Compound, Space group, System, Theory, Remark, Result, experiment
Ca7GeO48Pt24, Cmm2, -, HSE06 hybrid DFT, -, calculated bandgap 1.04 eV, -
As3Ca2Rh3 (001) surface, Immm, -, "BEEF-vdW, on RPBE's structures", -, BEEF-vdW-computed energy of adsorption for CO -0.81 eV, -
Cu2GeTe4Zn (100) surface, I-4, -, r2SCAN+rVV10, a learned potential puts a cut that couldn't be used 0.13 J/m² lower, semilocal EA 4.36 eV; E_vac − E_VBM (semilocal DFT) 4.55 eV, -
Ba16Cu15GaO24, Cm, -, r2SCAN meta-GGA, -, shear modulus of elasticity 17 GPa; elastic modulus 45 GPa, -
orthorhombic-I HfO2, Pbca, -, r2SCAN meta-GGA, -, r2SCAN electronic dielectric constant 4.73, HfO2 (phase not stated): electronic permittivity = 4 (refractive index squared)
La3Sn, Pm-3m, -, r2SCAN+rVV10, -, mass per unit volume 7.04 g/cm³; E_compound − E_competing phases -10 meV atom⁻¹; E_coh per atom 4.59 eV atom⁻¹; density of states at the Fermi level 1.26 per eV per atom, -
Al2AuSc (112) surface, Cmcm, -, r2SCAN+rVV10, -, electron work function 4.34 eV, -
AlBBaO4, C2, -, r2SCAN meta-GGA, -, mass per unit volume 3.72 g/cm³; E_compound − E_competing phases 75 meV atom⁻¹; E_coh per atom 6.35 eV atom⁻¹, -
Al2Ca3P4, C2/c, point defect H_i, "r2SCAN+rVV10, against HSE06's band edges", -, "min(ET − EV, EC − ET) for the deepest defect level 0.78 eV; donor CTL below the CB minimum 1.12 eV; acceptor energy level EA measured from the top of the valence band 0.78 eV; formation energy of H_i⁺ at the VBM 0.61 eV", -
BFeW (112) surface, Pnma, -, r2SCAN meta-GGA, -, electron work function 4.72 eV, -
ScTl3, Pm-3m, -, r2SCAN meta-GGA, -, net spin moment 0.00 μ_B/atom, -
4H-BaO3Rh (10-11) surface, P63/mmc, -, r2SCAN meta-GGA, -, surface formation energy 1.02 J/m², -